First-principles data

[G0W0@ωB97X-D3(BJ)//ωB97X-D3(BJ)] gaseous Rh(hfac)(cod), name: (1,5-cyclooctadiene)(hexafluoroacetylacetonato)rhodium (remark: not checked against measurements): binding energy of occupied level 43 (counted from the highest, with levels of like energy grouped) = 25.3 eV, binding energy of occupied level 44 (counted from the highest, with levels of like energy grouped) = 26.3 eV, binding energy of occupied level 45 (counted from the highest, with levels of like energy grouped) = 32.4 eV, binding energy of occupied level 46 (counted from the highest, with levels of like energy grouped) = 38.1 eV, binding energy of occupied level 47 (counted from the highest, with levels of like energy grouped) = 40.8 eV